Relaxed structures from a DFT study of the reaction Mo(PhMe)2* → Mo(cyclo[C(CH2)CHCHCHCHCH])(PhMe)* + H* on Mo(110) precovered with 9.1 NH per nm²

They can include metastable forms and reference structures, such as a clean host or a free molecule. Learned potentials proposed many of the starting structures, and made any amorphous part.

A slab (H16Mo100N16), relaxed in rev-vdW-DF2 with the first 50 atoms held:
132
Lattice="13.6343 0 0 -4.5448 12.8545 0 0 0 27.5" pbc="T T F"
Mo 0 0 6
Mo 2.727 0 6
Mo 5.454 0 6
Mo 8.181 0 6
Mo 10.907 0 6
Mo -0.909 2.571 6
Mo 1.818 2.571 6
Mo 4.545 2.571 6
Mo 7.272 2.571 6
Mo 9.998 2.571 6
Mo -1.818 5.142 6
Mo 0.909 5.142 6
Mo 3.636 5.142 6
Mo 6.363 5.142 6
Mo 9.089 5.142 6
Mo -2.727 7.713 6
Mo 0 7.713 6
Mo 2.727 7.713 6
Mo 5.454 7.713 6
Mo 8.181 7.713 6
Mo -3.636 10.284 6
Mo -0.909 10.284 6
Mo 1.818 10.284 6
Mo 4.545 10.284 6
Mo 7.272 10.284 6
Mo 0.909 1.286 8.226
Mo 3.636 1.286 8.226
Mo 6.363 1.286 8.226
Mo 9.089 1.286 8.226
Mo 11.816 1.286 8.226
Mo 0 3.856 8.226
Mo 2.727 3.856 8.226
Mo 5.454 3.856 8.226
Mo 8.181 3.856 8.226
Mo 10.907 3.856 8.226
Mo -0.909 6.427 8.226
Mo 1.818 6.427 8.226
Mo 4.545 6.427 8.226
Mo 7.272 6.427 8.226
Mo 9.999 6.427 8.226
Mo -1.818 8.998 8.226
Mo 0.909 8.998 8.226
Mo 3.636 8.998 8.226
Mo 6.363 8.998 8.226
Mo 9.089 8.998 8.226
Mo -2.727 11.569 8.226
Mo 0 11.569 8.226
Mo 2.727 11.569 8.226
Mo 5.454 11.569 8.226
Mo 8.181 11.569 8.226
Mo 0.989 5.157 10.439
Mo 3.722 5.152 10.447
Mo 0.036 7.737 10.43
Mo 2.723 7.714 10.411
Mo -0.93 10.282 10.414
Mo 1.785 10.272 10.445
Mo 9.971 10.271 10.449
Mo 8.992 12.842 10.446
Mo 1.817 2.595 10.47
Mo 4.543 2.576 10.453
Mo 7.259 2.579 10.463
Mo 9.984 2.572 10.457
Mo 12.713 2.59 10.469
Mo -1.74 5.168 10.462
Mo 6.453 5.163 10.462
Mo 9.181 5.16 10.456
Mo -2.667 7.722 10.461
Mo 5.453 7.718 10.457
Mo 8.224 7.715 10.462
Mo 4.503 10.259 10.464
Mo 7.227 10.271 10.463
Mo -1.905 12.828 10.461
Mo 0.826 12.837 10.472
Mo 3.553 12.839 10.466
Mo 6.278 12.841 10.459
Mo 1.903 6.442 12.576
Mo 4.525 6.488 12.609
Mo -1.748 8.955 12.632
Mo 0.941 9.012 12.567
Mo 9.153 9.003 12.605
Mo 0.469 1.217 12.694
Mo 11.379 1.238 12.706
Mo 3.212 1.258 12.685
Mo 5.93 1.3 12.704
Mo 8.653 1.298 12.701
Mo 0.388 3.847 12.683
Mo 3.051 3.89 12.681
Mo 8.561 3.937 12.702
Mo 11.294 3.884 12.694
Mo 5.772 3.95 12.698
Mo -0.709 6.354 12.655
Mo 7.3 6.429 12.705
Mo 6.421 9.048 12.688
Mo 3.654 9.066 12.668
Mo -0.067 11.548 12.737
Mo -2.776 11.583 12.693
Mo 2.615 11.646 12.726
Mo 10.115 6.417 12.782
Mo 5.319 11.614 12.772
Mo 8.088 11.554 12.776
N 1.79 2.542 13.743
N 12.713 2.55 13.745
N 4.493 2.606 13.747
N 7.223 2.644 13.755
N 9.965 2.606 13.76
N 10.483 8.163 13.931
N 11.577 5.51 13.99
N 5.824 5.636 13.963
N 8.651 5.587 14.017
N 7.883 9.816 13.965
N 5.032 9.867 13.968
N -4.122 12.446 13.994
N -1.418 12.48 13.97
N 1.272 12.521 13.995
N 3.977 12.54 14.015
N 6.735 12.491 14.033
H -0.885 2.55 14.776
H 1.81 2.542 14.774
H 4.482 2.596 14.778
H 7.221 2.639 14.786
H 9.964 2.608 14.79
H 11.658 5.537 15.014
H 8.627 5.581 15.044
H 5.831 5.68 14.989
H 10.525 8.178 14.957
H 7.872 9.805 14.991
H 5.007 9.909 14.992
H -4.112 12.475 15.021
H -1.488 12.519 14.993
H 1.23 12.521 15.021
H 3.908 12.527 15.04
H 6.696 12.476 15.059
